First-principles data

According to r2SCAN+U+rVV10, tetragonal Cl2 F2 Mn1 Tl2 (space group I4/mmm) has an electron density of states mass of 1.1 m_e, an effective density of conduction states at 300 K of 3e+19 per cm³, a distance to the next conduction band of its spin of 0.17 eV, a hole mass of 0.82 m_e, a hole density of states mass of 1.7 m_e and an effective density of valence states at 300 K of 5.7e+19 per cm³.